r²SCAN predicts that Ca4Pd2N [I4/mmm] has a lattice constant a of 4.713 Å and a lattice constant c of 14.69 Å.
GGA-PBEsol gives Ra2TlTaO6 [Fm-3m] a lowest optical phonon at the zone centre (negative if imaginary) of 48.06 cm⁻¹.
GGA-PBEsol predicts that the (110) surface of MoCoGa [F-43m] (11.8 Å film) has a work function of 4.54 eV.
HSE06 gives Cd incorporated on the In sublattice (CdIn) in Ba2RuInO6 [Fm-3m] (1 out of 4) (remark: not the ground state) a theoretical widest gap near the Fermi level of 1.902 eV, a theoretical gap between filled and empty levels of 0.000 eV, a net spin moment of the cell of 11 μB and a largest spin moment on one atom of 2.126 μB.
HISS gives the (110) surface plane of K3NbSe2Te2 [Fmm2] (slab thickness = 12.1 Å) a theoretical band gap of 2.42 eV.
r²SCAN predicts that a neutral C interstitial in Sr3LaPt8 [Cm] (36-atom cell) has a density of states within about 0.4 eV of the Fermi level of 0.480 states/eV per atom.
r²SCAN gives Ba substituting for La in LaPd4Se2 [P42/mnm] (1 in 4) a substitution energy of 0.78 eV.
vdW-DF-C09 predicts that Ru incorporated on the Ir sublattice (RuIr) in Ir2CuZn5 [I4/mmm] (1 out of 8) (remark: doubtful: it includes the strain energy of another functional's geometry) has a substitution energy of 0.37 eV.